The reaction F(g) → F(surface) on rearranged form of bare C54-TiSi2(001), after adsorbing 30.6 F per nm² (1.57 nm² cell) was studied in RPBE//r2SCAN+rVV10 (remark: not checked against measurements; a rebuilt layer, which a real surface needn't reach), where its mean reaction energy (from zero up to this coverage) equals -4.65 eV.

Within optB86b-vdW on r2SCAN geometries, Sb$_{\mathrm{Ta}}$ in tantalum monocarbide (TaC) [No. 225] (remark: not checked against measurements) is found to have a solution energy (against bulk Sb and bulk Ta) of 6.29 eV.

An O atom (bonded to 3 In and 1 Zn; 3.17 Å from the defect) at interstitial H (charge -1; as H on metal; nearest metals In at 1.9 Å, In at 1.9 Å, In at 3.2 Å, In at 3.2 Å and In at 3.5 Å) in amorphous In-Zn oxide (In:Zn = 5:1) was studied in LAK on r2SCAN geometries (remark: such values missed their lab check; a learned potential made the glass; usually not the lowest form at this charge; includes a lasting rearrangement of the glass), where its quadrupole coupling C_Q of ¹⁷O equals -1.57 MHz.

Within r2SCAN molecular dynamics, one impact of a neutral 25 eV F atom on monoclinic-phase HfO$_{2}$(-111) without adsorbates (θ$_{i}$ = 0°, aimed at a spot 0.1 Å from the highest-lying Hf atom, trajectory line 1.69 Å from O lying at the top and 0.10 Å from Hf lying 0.9 Å below the top, T = 0 K) (remark: the pseudopotentials make the closest collision's repulsion too high; the total energy wasn't well conserved; one trajectory, not a mean) is found to have a kinetic energy of the atoms that stay (at the run's end, after 530 fs) of 3.47 eV, a gain in potential energy (at the run's end, after 530 fs) of 3.03 eV and an energy carried off by the damping that stands for the surrounding solid (at the run's end, after 530 fs) of 4.55 eV.

Within r2SCAN, an O vacancy with 2 N in place of 2 O beside it near the interface of amorphous HfO$_{2}$ on amorphous In$_{3}$GaZn$_{2}$O$_{8}$ (0.5 angstroms inside the In$_{3}$GaZn$_{2}$O$_{8}$ (amorphous) from interface 1) (remark: one site in one model; one charge is only metastable; the glass itself may hold the carrier; involves a charge at which two N have bonded as N2 or its anion; the defect moves or rebonds away from this site; the same calculation in HSE06 missed its lab check) is found to have a transition level above valence band of amorphous In3GaZn2O8 (+5/-2) of 1.41 eV.

Within r2SCAN+rVV10, a single Pb adatom on freestanding monolayer graphene with a divacancy edged by 4 alternating N and O dopants (at the site where it adsorbs) is found to have a Bader charge of Pb of 1.29 e, a Hirshfeld moment of Pb of 0.00 μB, a net spin moment of 0.0 μB, a shortest Pb-N distance of 2.32 Å and a shortest Pb-O distance of 2.40 Å.

Within rev-vdW-DF2, Al(C$_{2}$H$_{5}$)$_{3}$Cl(ads) → Al(C$_{2}$H$_{5}$)$_{3}$(ads) + Cl(ads) on Al/Cu-terminated θ-CuAl$_{2}$(101) (remark: this method puts whole depositions too far uphill) is found to have a reaction energy (each species adsorbed separately) of -0.34 eV.

Within r2SCAN, F migration by the vacancy mechanism in cubic Sc2O3 [Ia-3] (path: the lowest for long-range travel, on O's site, paired with a vacancy of O, charge +1) (remark: a rival form or path lies close; not checked against measurements) is found to have a lowest principal value of the saddle's elastic dipole less the ground state's orientation average (positive if it expands the crystal) of -2.4 eV, a middle principal value of the saddle's elastic dipole less the ground state's orientation average (positive if it expands the crystal) of 1.9 eV and a highest principal value of the saddle's elastic dipole less the ground state's orientation average (positive if it expands the crystal) of 8.3 eV.

Within harmonic transition-state theory on RPBE//rev-vdW-DF2, the reaction Co(iPr-amd)2* → Co(CH3CH(CH3)NC(CH3)NC(CH3)CH3)(iPr-amd)* + H* on Co/Si-terminated CoSi(100) precovered with 0.6 iPr-amd per nm² (1.56 nm² cell, iPr-amd: N,N'-diisopropylacetamidinate) (remark: DFT didn't follow the whole path; may be too fast, as any rise to the separated fragments isn't counted; may be bound too weakly, as this method favours another spin) is found to have a log10 of the reaction probability per collision from the gas (300 °C, if the layer doesn't block it) of -42.4.

Cr_W in free-standing monolayer Janus 2H-WSSe was studied in HSE06 (remark: such values missed their lab check), where its transition level above valence band (-1/-2) equals 2.66 eV, its transition level below conduction band (-1/-2) equals -0.42 eV and its transition level relative to the vacuum level (-1/-2) equals -3.16 eV.

An O atom (bonded to 2 In and 1 Ga; 3.81 Å from the defect) at interstitial H (charge -1; as H on metal; nearest metals In at 1.8 Å, In at 2.1 Å, In at 3.1 Å, Ga at 3.3 Å and Ga at 3.3 Å) in In-Ga-O in the amorphous phase (In:Ga at. ratio 1:1) was studied in HSE06 on r2SCAN geometries (remark: such values missed their lab check; a learned potential made the glass; usually not the lowest form at this charge; includes a lasting rearrangement of the glass), where its quadrupole coupling C_Q of ¹⁷O equals 5.68 MHz.

(0001)-oriented wurtzite-type ZnO between W-terminated WN(0001) electrodes at zero bias (8 cation planes thick, NiAs-type WN strained to fit the film, single domain) was studied in HSE06 band edges on the r2SCAN+rVV10 line-up (remark: this method missed its lab check; an interface reacted; carriers spilled into the film in r2SCAN+rVV10, so barriers and fields reflect a pinned band edge, not the interface), where its electron barrier (interface that the polarization points away from) equals 0.66 eV, its electron barrier (interface that the polarization points toward) equals -0.89 eV, its hole barrier (interface that the polarization points away from) equals 1.90 eV and its hole barrier (interface that the polarization points toward) equals 3.45 eV.

V_O with added H near the a-SiO$_{2}$/a-InGaZnO$_{4}$ interface (1.5 angstroms inside the SiO$_{2}$ (amorphous) from interface 2) was studied in r2SCAN (remark: one site in one model; one charge is only metastable; the passivant doesn't stay bonded at the defect; includes a wider rearrangement of the stack; an unsure charge correction; the same calculation in HSE06 missed its lab check), where its transition level above valence band of amorphous InGaZnO4 (+3/+1) equals 2.61 eV.

C on O's site next to Ca on Al's site in α-Al2O3 [R-3c] (charge -1, spin 1, about C1 symmetry) was studied in DD-PBE0 on HSE06 geometries (remark: such values missed their lab check; not corrected for spin contamination; values under 150 MHz may be the supercell's), where its zero-field splitting D (spin-spin part only) equals 22462 MHz and its size of the zero-field splitting E (spin-spin part only) equals 97 MHz.

A Ga atom (bonded to 4 O at 1.82 to 1.87 Å) in amorphous In-Ga oxide (In:Ga = 1:2) (defect-free, quenched sample 8) was studied in HSE06 on r2SCAN geometries (remark: such values missed their lab check; a learned potential made the glass; the sign means little, as η is near 1), where its quadrupole coupling C_Q of ⁷¹Ga equals -9.7 MHz.

The band of the O-H stretch of OH bonded to Si (one mode per cell) at the reacting site after the step Si-O-H* + HfCl4 → Si-O-HfCl3* + HCl (earlier: SiCl4 binds at O-H and loses Cl as HCl, then H2O replaces the grafted group's Cl with OH, releasing HCl (three times)) on α-cristobalite SiO$_{2}$(101) slab bearing 4.9 single silanols (≡Si-OH) per square nanometer of surface (simulation cell of 1.6 nm²) was studied in r2SCAN+rVV10 (remark: the product may have lower forms), where its mean length of the stretching bonds equals 0.959 Å and its Cartesian force constant between the bond's two atoms (along the bond) equals 51.1 eV/Å².